Computed values

crystal, symmetry, case, theory, remark, result
rhombohedral Ca₃SiO₅, -, "neutral Ca monovacancy (VCa) (site 1 of 3), 27-atom cell", PBE+rVV10L, -, total magnetization of the cell 1.997 μB; maximum local spin moment 0.442 μB
PtHf₄S₈Se₂, Cm, "isolated sheet, 1 layer", GGA-PBE, -, E_vac − E_CBM 5.05 eV
Si3C2Ge, C2, -, GGA-PBE, -, cell volume per atom 13.7 Å³/atom
CaLiP, P31m, "In replacing Li (InLi), 1 in 9", AM05, doubtful: it includes the strain energy of another functional's geometry, energy of substitution 2.11 eV
NiAu, R-3m, "(10-10) surface, 4.9 Å film", GGA-PBE, -, electronic density of states near the Fermi level (within about 0.2 eV) 1.389 states/eV per atom; near-EF spin polarization -73.69 %; maximum local spin moment 0.804 μB
AgAl, P4/mmm, "neutral Al monovacancy (VAl) (next to 4 Ag and 8 Al), 24-atom cell", GGA-PBE, doubtful, electronic density of states near the Fermi level (within about 0.4 eV) 0.292 states/eV per atom
ordered Ge₀.₃Si₀.₇, C2, "neutral Ge monovacancy (VGe) (site 2 of 2), 40-atom cell", LDA, -, calculated electronic gap between occupied and empty levels 0.000 eV
ordered NbAs₀.₅P₀.₅(010) surface, Imm2, 5.1 Å film, GGA-PBEsol, -, electronic density of states near the Fermi level (within about 0.2 eV) 0.944 states/eV per atom